DFT results

r2SCAN+rVV10 run on MnAu2Ag6 [C2/m] finished: D(E) averaged from about 0.2 eV below to about 0.2 eV above EF = 0.298 states/eV per atom, maximum site-projected spin moment = 4.388 μB
optB88-vdW run on HfZr2STe5 [Cm], freestanding sheet, 2 monolayers finished: D(E) averaged from about 0.2 eV below to about 0.2 eV above EF = 0.226 states/eV per atom
r2SCAN meta-GGA run on Y2FeGa6, film, in (111) orientation,, ≈15-Å-thick layer, indices in the ordered crystal's lattice basis finished: D(E) averaged from about 0.2 eV below to about 0.2 eV above EF = 0.311 states/eV per atom, near-EF spin polarization = -6.08 %, maximum site-projected spin moment = 2.466 μB
HSE06 hybrid DFT run on ScAuIn [P-62m] finished: D(E) averaged from about 0.2 eV below to about 0.2 eV above EF = 0.191 states/eV per atom
DFT (PBEsol) run on GdPtP, film, in (11-20) orientation,, t ≈ 10 Å, outermost Gd atoms replaced with Y finished: D(E) averaged from about 0.2 eV below to about 0.2 eV above EF = 0.375 states/eV per atom, near-EF spin polarization = -3.55 %, maximum site-projected spin moment = 6.782 μB
HSEsol run on RuPdGa2 [P4/mmm], (110) surface, 4.3 Å film (remark: doubtful) finished: D(E) averaged from about 0.2 eV below to about 0.2 eV above EF = 0.579 states/eV per atom
HSE06 hybrid DFT run on Zr2AlSi2, film, in (100) orientation,, thickness ≈ 8 Å, indices referred to the ordered cell, In substituted for the outermost Al finished: D(E) averaged from about 0.2 eV below to about 0.2 eV above EF = 0.469 states/eV per atom
TM run on Hf2Sn, film, in (001) orientation,, t ≈ 14 Å, outermost Hf atoms replaced with Zr finished: D(E) averaged from about 0.2 eV below to about 0.2 eV above EF = 1.449 states/eV per atom
r2SCAN+D3(BJ)-ATM run on Zr2Sn(11-20) surface [P6_3/mmc], 10.0 Å slab (remark: doubtful) finished: D(E) averaged from about 0.2 eV below to about 0.2 eV above EF = 0.647 states/eV per atom
DFT-LDA run on NpSe [Fm-3m], (001) surface, 11.4 Å film finished: D(E) averaged from about 0.2 eV below to about 0.2 eV above EF = 4.188 states/eV per atom, near-EF spin polarization = 84.52 %, maximum site-projected spin moment = 3.988 μB
r2SCAN+SOC run on LaIrRhSb2(1 0 0) surface [P4/nmm], 9.1 Å slab finished: D(E) averaged from about 0.2 eV below to about 0.2 eV above EF = 0.582 states/eV per atom
DFT (PBEsol) run on delafossite SmCuO2(11-20) surface, 3.6 Å slab (remark: doubtful) finished: D(E) averaged from about 0.2 eV below to about 0.2 eV above EF = 2.063 states/eV per atom
r2SCAN meta-GGA run on TiMoN [I41md], (110) surface, 7.4 Å film finished: D(E) averaged from about 0.2 eV below to about 0.2 eV above EF = 0.777 states/eV per atom
DFT (PBEsol) run on Ba2Ca7(10-11) surface [P-31m], 10.1 Å slab finished: D(E) averaged from about 0.2 eV below to about 0.2 eV above EF = 1.552 states/eV per atom
DFT-LDA run on barium silicide [P6/mmm] finished: D(E) averaged from about 0.2 eV below to about 0.2 eV above EF = 0.591 states/eV per atom, avg. Fermi velocity vF = 5.607 10⁵ m/s
r2SCAN meta-GGA run on BaWFeP2 [I-4m2] finished: D(E) averaged from about 0.2 eV below to about 0.2 eV above EF = 0.349 states/eV per atom, near-EF spin polarization = -26.06 %, maximum site-projected spin moment = 2.367 μB